DFT results

amorphous multicomponent oxide with In, Ga and Zn cations in a mole ratio of 1:1:4, O atom (neighbours Ga at 1.85 Å (which has 4 O), Zn at 1.97 Å (3 O), In at 2.10 Å (5 O); 2.73 Å from the defect) at an O vacancy holding one H (charge +1; as H on metal; the missing O was bonded to 1 In and 2 Zn; nearest metals Zn at 1.7 Å, Zn at 1.7 Å, Zn at 2.8 Å, In at 3.0 Å and In at 3.3 Å) | r2SCAN ΔSCF (remark: not checked against measurements; a learned potential made the glass; includes a lasting rearrangement of the glass; without the cell's charged background, about 0.2 eV higher per unit of positive charge) | O 1s BE shift vs. mean O BE of the defect-free film: -0.46 eV
clean Co(0001), O atom (bonded to 3 Co of the surface) of reacted SOCl2 (split into S (on Co), O (on Co) and 2 × Cl (on Co)), 1.19 nm⁻² coverage | PBEsol ΔSCF on r2SCAN+rVV10 geometries (remark: not checked against measurements; other products may be lower) | BE(O 1s) + Φ(adsorbate-free surface) − BE(O 1s, O bonded to S in SOCl$_{2}$ gas): -4.42 eV
all-amorphous HfO$_{2}$-on-Al$_{2}$O$_{3}$ stack, O atom (bonded to 3 Al at 1.72 to 1.83 Å; 2.3 Å from the defect's centre; 2.6 Å into the amorphous Al2O3 from the interface) at an O vacancy (charge 0; 4.2 Å into the amorphous Al2O3 from the interface) in a stack | PBEsol ΔSCF on HSE06 geometries (remark: atoms' shifts narrowly missed their lab check; one small model of the interface) | O 1s core-electron binding energy shift (ΔCEBE), zeroed at the interior average of the amorphous Al$_{2}$O$_{3}$ film without the defect: 0.17 eV | initial-state contribution to the O 1s core-level shift relative to the mean line position inside defect-free amorphous Al$_{2}$O$_{3}$: 0.16 eV | final-state relaxation component of the oxygen 1s photoemission shift from the average line inside the amorphous Al$_{2}$O$_{3}$ before the defect is introduced: 0.01 eV
a-InZnO (In:Zn = 5:1), O atom (neighbours In at 2.09 Å (which has 5 O), In at 2.10 Å (5 O), In at 2.27 Å (6 O), In at 2.34 Å (5 O); 2.43 Å from the defect) at an O vacancy holding one H (charge -1; as H on metal; the missing O was bonded to 4 In; nearest metals In at 2.0 Å, In at 2.2 Å, In at 2.3 Å, In at 2.4 Å and Zn at 3.3 Å) | LAK ΔSCF on r2SCAN geometries (remark: not checked against measurements; a learned potential made the glass; it may ionize in a larger cell; metals trap two of the electrons, and in HSE06 such forms are almost never as stable as charge +1; without the cell's charged background, about 0.2 eV higher per unit of positive charge) | O 1s BE shift vs. mean O BE of the defect-free film: 0.01 eV
all-amorphous Al$_{2}$O$_{3}$-on-InGaZn$_{4}$O$_{7}$ stack, O atom (bonded to 2 Al at 1.79 to 1.80 Å and 1 Zn at 1.92 Å; bonded to the added Zn; 2.4 Å into the amorphous Al2O3 from the interface) at Zn on Al's site (charge -1; 2.1 Å into the amorphous Al2O3 from the interface) in a stack | HSE06 ΔSCF (remark: atoms' shifts narrowly missed their lab check; one small model of the interface) | O 1s core-electron binding energy shift (ΔCEBE), zeroed at the interior average of the amorphous Al$_{2}$O$_{3}$ film without the defect: -0.17 eV
a-GaZnO (Ga:Zn = 1:5), O atom (neighbours Ga at 1.80 Å (which has 4 O), Zn at 1.89 Å (4 O), Zn at 1.90 Å (4 O)), defect-free, melt-quenched sample 3 | r2SCAN ΔSCF (remark: not checked against measurements; a learned potential made the glass) | O 1s BE shift vs. mean O BE of the defect-free film: -0.14 eV
bare Cu2O(111), O atom (bonded to H and C, and to Cu of the surface; donating an H bond to O) of intact adsorbed MeOH, coverage 0.81 per nm² | r2SCAN ΔSCF on r2SCAN+rVV10 geometries (remark: not checked against measurements; another termination may be more stable; the surface is metastable, as it has a lower form; includes a rearrangement of the slab) | shift in oxygen 1s binding energy from that of oxygen bonded to hydrogen and carbon in methanol vapour: -0.16 eV | initial-state part of the O 1s shift (relative to O bonded to H and C in gaseous MeOH): 2.50 eV | final-state (screening) part of the O 1s shift (relative to O bonded to H and C in gaseous MeOH): -2.66 eV
bare Ge(100) p(2×2) surface with tilted dimers, O atom (bonded to 2 H, and to Ge of the surface) of intact adsorbed H2O, 0.78 nm⁻² coverage | HSE06 ΔSCF on r2SCAN+rVV10 geometries (remark: not checked against measurements) | O 1s chemical shift referenced to the oxygen atom bonded to 2 H in the free H$_{2}$O molecule: -0.84 eV
OH-terminated amorphous Ta$_{2}$O$_{5}$ (4.7 OH nm⁻²), O atom (in C4H10AlO; bonded to C and Al; accepting an H bond from O) of the adsorbed product of the step O-H* + AlMe2(OiPr) → O-AlMe(OiPr)* + CH4, 0.79 nm⁻² coverage | r2SCAN ΔSCF on r2SCAN+rVV10 geometries (remark: not checked against measurements; one small patch, and a learned potential made the glass; the surface is metastable, as it has a lower form; the product may have lower forms) | O 1s binding energy shift relative to O bonded to C and Al in gas-phase AlMe2(OiPr): -1.13 eV | initial-state part of the O 1s shift (relative to O bonded to C and Al in gaseous AlMe2(OiPr)): -0.14 eV | final-state (screening) part of the O 1s shift (relative to O bonded to C and Al in gaseous AlMe2(OiPr)): -0.99 eV
hydroxylated β-Ga$_{2}$O$_{3}$(010) at a terminal OH coverage of 5.8 nm⁻² and a bridging OH coverage of 5.8 nm⁻², O atom (in C9H21O3Ti; bonded to C and Ti; accepting an H bond from O; one of 3 alike) of the adsorbed product of the step O-H* + Ti(OiPr)4 → O-Ti(OiPr)3* + iPrOH, 0.73 nm⁻² coverage | HSE06 ΔSCF on r2SCAN+rVV10 geometries (remark: not checked against measurements; the product may have lower forms) | O 1s binding energy shift referenced to the O bonded to C and Ti in gas-phase TTIP: 0.11 eV
OH-terminated anatase TiO$_{2}$(001) (4.7 terminal OH nm⁻²), O atom (in C4H11O3Ti; bonded to H and Ti; accepting an H bond from O, donating an H bond to O) of the adsorbed product of the step O-Ti(OEt)3* + H2O → O-Ti(OH)(OEt)2* + EtOH (earlier: Ti(OEt)4 monomer binds at O-H and loses OEt as EtOH), 0.78 nm⁻² coverage | r2SCAN ΔSCF on r2SCAN+rVV10 geometries (remark: not checked against measurements; the real surface's full reconstruction is left out; the product may have lower forms) | O 1s chemical shift referenced to the oxygen atom bonded to 2 H in the free H$_{2}$O molecule: -3.40 eV | initial-state component of the O 1s binding energy shift with respect to O coordinated by 2 H atoms in gaseous H$_{2}$O: 0.33 eV | final-state contribution to the O 1s core-level shift relative to O bonded to 2 H in gas-phase H$_{2}$O: -3.73 eV
A-lanthana, vacancy-Hf pair (V$_\text{O}$–Hf$_\text{La}$), charge +1, on the O site with 6 La at 2.73 Å, atom: O with 1 Hf at 2.04 Å and 3 La at 2.43 to 2.48 Å, 2.0 Å from the defect | r2SCAN ΔSCF (remark: such values missed their lab check) | oxygen 1s core-electron binding energy minus its value at the same site in the defect-free lattice: 0.45 eV | O 1s BE shift referenced to the mean over O sites in the pristine host: 0.58 eV | initial-state contribution to the O 1s core-level shift relative to the same site in the perfect crystal: 0.43 eV | final-state term of the O 1s CLS (referenced to the equivalent site in the defect-free bulk): 0.02 eV
HfO2/SiO2 on Si0.75Ge0.25(001) strained to Si, O atom (bonded to 2 Si at 1.61 to 1.63 Å with an angle of 159°; 2.3 Å from the defect's centre; 0.1 Å into the Si0.75Ge0.25 from the Si0.75Ge0.25/SiO2 interface at the channel's lower face) at a Si dangling bond (backed by two Ge and one O) with added S (charge 0; spin moment 1 μB; 0.8 Å into the amorphous SiO2 from the Si0.75Ge0.25/SiO2 interface at the channel's lower face) in a stack | PBEsol ΔSCF on HSE06 geometries (remark: atoms' shifts narrowly missed their lab check; one small model of the interface; the alloy is an ordered stand-in; the mean of any spin-split line; includes this model's interface dipole) | O 1s CLS vs. the average BE in the interior of the defect-free a-SiO$_{2}$ layer atop the channel: -1.69 eV
Al$_{2}$O$_{3}$ on (001) silicon, O atom (bonded to 3 Al at 1.82 to 2.11 Å; 4.7 Å from the defect's centre; 6.7 Å into the amorphous Al2O3 from the interface) at an O vacancy (charge +2; 3.8 Å into the amorphous Al2O3 from the interface) in a stack | HSE06 ΔSCF (remark: atoms' shifts narrowly missed their lab check; one small model of the interface; includes a wider rearrangement of the stack; an unsure alignment) | O 1s core-electron binding energy shift (ΔCEBE), zeroed at the interior average of the amorphous Al$_{2}$O$_{3}$ film without the defect: 0.97 eV
α-cristobalite SiO2(101) with 4.9 single silanols per nm², O atom (in C7H9O2Si; bonded to C and Si; accepting an H bond from O) of the adsorbed product of the step O-SiPh(OMe)2* + H2O → O-SiPh(OH)(OMe)* + MeOH (earlier: SiPh(OMe)3 binds at O-H and loses OMe as MeOH), coverage 0.61 per nm² | r2SCAN ΔSCF on r2SCAN+rVV10 geometries (remark: not checked against measurements; the product may have lower forms) | core-level O 1s binding-energy shift (relative to O bonded to C and Si in gaseous SiPh(OMe)3): 0.21 eV
TiN(001)/m-HfO$_{2}$(010)/TiN(001) stack, O atom (bonded to 1 Si at 1.61 Å and 1 Hf at 2.00 Å with an angle of 141°; bonded to the added Si; 4.1 Å into the monoclinic HfO2(010) from the electrode's outer plane) at Si on Hf's site (3.1 Å into the monoclinic HfO2(010) from the electrode's outer plane) in a stack | r2SCAN ΔSCF (remark: atoms' shifts narrowly missed their lab check; one small model of the interface; the stack has a lower, rebuilt form; includes a wider rearrangement of the stack) | E$_{B}$(O 1s, with defect) − E$_{B}$(O 1s, same atom without defect): 1.36 eV
monoclinic HfO$_{2}$(001) hydroxylated to 7.6 bridged OH groups/nm², O atom (bonded to Mo; accepting an H bond from O) of intact adsorbed MoO2Cl2, 0.95 nm⁻² coverage | PBEsol ΔSCF on r2SCAN+rVV10 geometries (remark: not checked against measurements) | O 1s XPS chemical shift referenced to the O atom bonded to Mo in the free MoO$_{2}$Cl$_{2}$ molecule: -1.90 eV
amorphous multicomponent oxide with In, Ga and Zn cations in a mole ratio of 1:3:6, O atom (neighbours Ga at 1.88 Å (which has 4 O), Zn at 1.97 Å (4 O), Zn at 2.04 Å (3 O), In at 2.13 Å (5 O); 2.62 Å from the defect) at an O vacancy holding one H (charge +1; as H on metal; the missing O was bonded to 1 Ga and 3 Zn; nearest metals Zn at 1.8 Å, Zn at 1.8 Å, Zn at 2.7 Å, Zn at 2.9 Å and Ga at 2.9 Å) | r2SCAN ΔSCF (remark: not checked against measurements; a learned potential made the glass; includes a lasting rearrangement of the glass; without the cell's charged background, about 0.2 eV higher per unit of positive charge) | O 1s BE shift vs. mean O BE of the defect-free film: 0.85 eV
amorphous Al$_{2}$O$_{3}$ on (-201) β-Ga$_{2}$O$_{3}$, O atom (bonded to 3 Al at 1.75 to 1.99 Å; 2.7 Å from the defect's centre; 1.3 Å into the amorphous Al2O3 from the interface) at an O vacancy with added H (charge +1; 0.9 Å into the amorphous Al2O3 from the interface) in a stack | r2SCAN ΔSCF on HSE06 geometries (remark: atoms' shifts narrowly missed their lab check; one small model of the interface; the glass has partly ordered; includes this model's interface dipole) | ΔBE of the O 1s level relative to the mean β-Ga$_{2}$O$_{3}$ line without the defect: 0.65 eV
a-InGaO (In:Ga = 3:1), O atom (neighbours In at 2.06 Å (which has 6 O), In at 2.06 Å (5 O), In at 2.17 Å (6 O)), defect-free, melt-quenched sample 8 | HSE06 ΔSCF on r2SCAN geometries (remark: not checked against measurements; a learned potential made the glass) | O 1s BE shift vs. mean O BE of the defect-free film: -0.56 eV
amorphous HfO2 on amorphous InGa3Zn2O8, O atom (bonded to 1 Ga at 1.81 Å and 2 Zn at 1.92 to 1.93 Å; 5.3 Å from the defect's centre; 0.3 Å into the amorphous InGa3Zn2O8 from the interface) at an O vacancy (charge 0; 1.1 Å into the amorphous HfO2 from the interface) in a stack | HSE06 ΔSCF (remark: atoms' shifts narrowly missed their lab check; one small model of the interface) | O 1s core-electron binding energy shift (ΔCEBE), zeroed at the interior average of the amorphous InGa$_{3}$Zn$_{2}$O$_{8}$ film without the defect: -1.02 eV
Hf$_{0.5}$Zr$_{0.5}$O$_{2}$/SiO$_{2}$ (IL)/Si(001), O atom (bonded to 1 Si at 1.61 Å and 1 Zr at 1.98 Å with an angle of 145°; 4.9 Å from the defect's centre; 0.4 Å into the amorphous SiO2 from the SiO2/Hf0.5Zr0.5O2 interface nearest the channel's lower face) at interstitial H (charge -1; 2.2 Å into the amorphous SiO2 from the SiO2/Hf0.5Zr0.5O2 interface nearest the channel's lower face) in a stack | HSE06 ΔSCF (remark: atoms' shifts narrowly missed their lab check; one small model of the interface) | E$_{B}$(O 1s, with defect) − E$_{B}$(O 1s, same atom without defect): -0.19 eV
all-amorphous HfO$_{2}$-on-In$_{2}$O$_{3}$ stack, O atom (bonded to 1 Hf at 2.09 Å and 3 In at 2.22 to 2.39 Å; 2.3 Å from the defect's centre; 2.1 Å into the amorphous In2O3 from the interface) at an O vacancy (charge +2; 2.6 Å into the amorphous In2O3 from the interface) in a stack | HSE06 ΔSCF (remark: atoms' shifts narrowly missed their lab check; one small model of the interface; includes a wider rearrangement of the stack) | O 1s core-electron binding energy shift (ΔCEBE), zeroed at the interior average of the amorphous In$_{2}$O$_{3}$ film without the defect: 0.53 eV
HfO$_{2}$ on (001) silicon, O atom (bonded to 1 Si at 1.64 Å and 2 Hf at 2.26 to 2.39 Å; 3.0 Å from the defect's centre; 1.4 Å into the amorphous HfO2 from the interface) at an O vacancy with added F (charge +1; 0.5 Å into the amorphous HfO2 from the interface) in a stack | PBEsol ΔSCF on HSE06 geometries (remark: atoms' shifts narrowly missed their lab check; one small model of the interface) | O 1s core-electron binding energy shift (ΔCEBE), zeroed at the interior average of the amorphous HfO$_{2}$ film without the defect: 0.51 eV | initial-state contribution to the O 1s core-level shift relative to the mean line position inside defect-free amorphous HfO$_{2}$: 0.60 eV | final-state relaxation component of the oxygen 1s photoemission shift from the average line inside the amorphous HfO$_{2}$ before the defect is introduced: -0.09 eV